Calculated properties

At the LDA on r²SCAN+rVV10 geometries level, an unsupported (100) nanosheet comprising 8 cationic layers of t-ZrO2 (P42/nmc) (HF adsorbed on both surfaces at 1 per 37 Å² each, indexed to lattice parameters 3.6, 3.6 and 5.2 Å) (remark: not checked against measurements; rough, as the bare film leaves this phase) shows a ΔE_ads per HF vs. the bare slab (exothermic if negative) of -2.155 eV.

According to LDA on r²SCAN+rVV10 geometries, an unsupported (112) nanosheet comprising 8 cationic layers of t-Hf0.5Zr0.5O2 (P42/nmc) (alternating Hf/Zr planes, NH replacing O at a coverage of 1 per 37 Å² per side, indexed to a 3.6 × 3.6 × 5.2 Å cell) (remark: not checked against measurements; it may have no barrier to the lower form; rough, as the bare film leaves this phase; only metastable) has an energy of reaction of the bare film with NH3 to release H2O, per O replaced by NH (exothermic if negative) of 1.393 eV.